DFT results

* YAu2Si2 [I4/mmm]: r2SCAN meta-GGA density 9.744 g/cm3, average nearest-neighbor distance ⟨dNN⟩ 2.576 Å, a-axis lattice constant 4.249 Å, unit cell dimension c 10.17 Å, average Au-site bond length (4 nearest neighbors) 2.544 Å; vs lab value: a = 4.23, c = 10.18 Å (ThCr2Si2 type, X-ray powder diffraction)
* L12 TiAl₃, uniaxially strained by +1% along [110]: PET-OMAD-S (machine-learned potential) (remark: without LO-TO splitting) highest phonon wavenumber at q = 0 (without LO–TO splitting) 337 cm⁻¹
* ordered Cu₃In₀.₅Ga₀.₅ [P6̄m2, #187]: DFT (PBEsol) (remark: without LO-TO splitting) highest phonon wavenumber at q = 0 (without LO–TO splitting) 237 cm⁻¹
* Ca₄La₃YZn₄ [Cm, #8]: r2SCAN meta-GGA formation energy -0.18 eV/atom
* LaPdCuGa [R3m, #160]: MACE-MPA-0 (machine-learned potential) average volume per atom 20.6 Å^3/atom
* cubic ZrO2 [Fm-3m]: RPA@r²SCAN relative energy vs. the P42/nmc polymorph 18.88 meV atom⁻¹
* KCaBr₃ [Cmcm, #63]: DFT (PBEsol) calculated energy gap 4.43 eV
* wurtzite ZnSe, biaxially strained by -1% in the (112̄0) plane: PET-OMat-S (machine-learned potential) energy difference ΔE with respect to the unstrained lattice 1.570 meV atom⁻¹, mean in-plane stress σ∥ (positive = tensile) -1.048 GPa
* CrB-type NiB, shear strain of +4.5% between the [010] and [100] directions: HSE03 lowest ω_opt(Γ) (< 0 if imaginary) 202.2 cm⁻¹
* La₂AuCu [Pm, #6]: PET-OMat-S (machine-learned potential) shear modulus (VRH average) 8.23 GPa, VRH Young's modulus 23.47 GPa, isotropic Poisson ratio (VRH) 0.426, longitudinal wave speed cL in a polycrystal 2.752 km s⁻¹, polycrystalline shear wave velocity 0.990 km s⁻¹, θD from elastic constants 112.2 K
* Na₂CdGeS₄ [I4̄2m, #121]: vdW-DF3-opt1 effective mass of electrons 0.49 mₑ
* CsRbSe [F4̄3m, #216], at the lattice parameters of CsRbTe: r2SCAN meta-GGA average nearest-neighbor distance ⟨dNN⟩ 3.804 Å, average Se-site bond length (8 nearest neighbors) 3.804 Å
* NaIn₂Br₃ [Immm, #71]: PET-MAD-S 1.6 (machine-learned potential) formation energy -1.16 eV/atom
* NbCo₄Ag [F4̄3m, #216]: DFT (PBEsol) lowest ω_opt(Γ) (< 0 if imaginary) 135.4 cm⁻¹
* ordered Rb₀.₅K₀.₅AuSe₀.₅S₀.₅ [Amm2, #38], biaxially strained by +1% in the (001) plane: PET-MAD-S 1.6 (machine-learned potential) average volume per atom 31.0 Å^3/atom
* B2 IrAl [Pm-3m], +2.25% biaxial strain in the (110) plane, other dimensions held: DFT (PBEsol) lowest ω_opt(Γ) (< 0 if imaginary) 243.8 cm⁻¹
* V₂NSb [P6₃/mmc, #194]: PET-OMAD-S (machine-learned potential) elastic stiffness coefficient c44 43.05 GPa, isotropic Poisson ratio (VRH) 0.357, longitudinal wave speed cL in a polycrystal 5.490 km s⁻¹, polycrystalline shear wave velocity 2.585 km s⁻¹, θD from elastic constants 368.2 K
* ordered Hf₀.₅Ti₀.₅GeC₂ [P3m1, #156]: PET-MAD-S 1.6+D3(BJ) (machine-learned potential) elastic stiffness coefficient c44 28.77 GPa, isotropic Poisson ratio (VRH) 0.318
* LaHfAs₂ [R3̄m, #166]: HSE06 hybrid DFT (remark: without LO-TO splitting) highest phonon wavenumber at q = 0 (without LO–TO splitting) 208 cm⁻¹
* Na₂MgSiTe₄ [I4̄2m, #121]: DFT (PBEsol) formation energy -0.60 eV/atom
* CdZn₅S₄Te₂ [Cm, #8]: PBEsol+D3 (remark: doubtful: it includes the strain energy of another functional's geometry) formation energy -0.52 eV/atom
* Ti3Te [P63/mmc]: HSE12s DOS near EF (about ±0.2 eV) 0.828 states/eV per atom
* MoN₂ [P6̄m2, #187], under 4 GPa pressure: HSE06 hybrid DFT calculated minimum direct band gap 1.825 eV
* Sr₄ZnIn [P4/mmm, #123], uniaxially strained by -1.2% along [001]: HSE06 hybrid DFT lowest ω_opt(Γ) (< 0 if imaginary) 35.69 cm⁻¹